DFT results

Crystal & Symmetry & Case & Method & Remark & Result \\
\hline
monoclinic S2 Se4 Sn2 Ti1 & No. 12 & - & rVV10 & - & electronic density of states near the Fermi level (within about 0.2 eV) 0.316 states/eV per atom; Hill-averaged shear modulus G_H 16.46 GPa; VRH Young's modulus 42.77 GPa; ν (Hill average) 0.299 \\
monoclinic tantalum chromium sulfide (Ta2CrS6) & No. 12 & sheet, 2-layer & PBEsol & - & electronic density of states near the Fermi level (within about 0.2 eV) 0.280 states/eV per atom; spin polarization near E_F -48.03 %; max. atomic spin moment m_s 2.848 μ_B \\
monoclinic cobalt chromium selenide (CoCr2Se4) & No. 12 & (110) surface, slab thickness = 6.8 Å & PBEsol & doubtful & electronic density of states near the Fermi level (within about 0.2 eV) 0.653 states/eV per atom; spin polarization near E_F 49.18 %; max. atomic spin moment m_s 2.636 μ_B \\
(100)-oriented orthorhombic intermetallic YbAu3 surface & No. 59 & slab thickness = 4.9 Å & BEEF-vdW & doubtful & electronic density of states near the Fermi level (within about 0.2 eV) 0.345 states/eV per atom \\
orthorhombic titanium iridium germanide (TiIrGe) & No. 62 & (001) surface, slab thickness = 14.7 Å & r2SCAN & - & electronic density of states near the Fermi level (within about 0.2 eV) 0.651 states/eV per atom \\
(11-20)-oriented hexagonal Ga1 N2 P1 Zr4 surface & No. 187 & slab thickness = 5.0 Å & PBEsol & - & electronic density of states near the Fermi level (within about 0.2 eV) 0.423 states/eV per atom \\
(100)-oriented tetragonal intermetallic Ti2Pd2In surface & No. 127 & slab thickness = 11.0 Å & r²SCAN+SOC & - & electronic density of states near the Fermi level (within about 0.2 eV) 1.029 states/eV per atom \\
(10-10)-oriented hexagonal intermetallic Y3PtPd2Sn3 surface & No. 189 & slab thickness = 12.9 Å & r²SCAN+SOC & - & electronic density of states near the Fermi level (within about 0.2 eV) 0.520 states/eV per atom \\